hybrid DFT (HSE06) predicts that the (010) surface of PbCd3S4 (Cm) (10.5 Å thin film) has a surface formation energy of 0.3 J/m2. DFT (PBEsol) predicts that the (001) surface of Rh2MoO6 (P42/mnm) (9.0 Å film) has a surface formation energy of 1.5 J/m2. DFT-LDA gives the (100) surface of LaPtRhGe2 (P4/nmm) (8.5 Å thin film) (remark: doubtful: it includes the strain energy of another functional's geometry) a surface formation energy of 1.5 J/m2. MACE-MPA-0 (machine-learned potential) gives the (110) surface of Ca3Ag2Zn (P4/mmm) (5.1 Å thin film) a surface formation energy of 0.5 J/m2. PET-OMAD-S (machine-learned potential) gives the (010) surface of YScTe3 (P21/m) (8.4 Å film) a surface formation energy of 0.5 J/m2. PET-OMAD-S (machine-learned potential) predicts that the (001) surface of YAu3 (Pmmn) (15.3 Å thin film) has a surface formation energy of 1.3 J/m2. hybrid DFT (HSE06) predicts that the (100) surface of Au4Ag5In (C2/m) (21.7 Å thin film) (remark: doubtful: it includes the strain energy of another functional's geometry) has a surface formation energy of 1.0 J/m2. hybrid DFT (HSE06) predicts that the (010) surface of Co5PdNi6 (Cmmm) (15.7 Å thin film) (remark: doubtful: it includes the strain energy of another functional's geometry) has a surface formation energy of 1.8 J/m2. MACE-MPA-0+D3(BJ) (machine-learned potential) predicts that the (11-20) surface of GaSiO3 (P-31m) (9.4 Å thin film) has a surface formation energy of 1.2 J/m2. GAM gives the (10-11) surface of RhPd4 (R-3m) (4.7 Å thin film) (remark: doubtful: it includes the strain energy of another functional's geometry) a surface formation energy of 1.4 J/m2. HISS predicts that the (11-20) surface of hexagonal CsVCl3 (10.8 Å thin film) (remark: not the ground state; doubtful: it includes the strain energy of another functional's geometry) has a surface formation energy of 0.2 J/m2. rev-vdW-DF2 gives the (11-20) surface of LaZrNi2Ge2 (P-3m1) (6.3 Å thin film) (remark: doubtful: it includes the strain energy of another functional's geometry) a surface formation energy of 1.8 J/m2.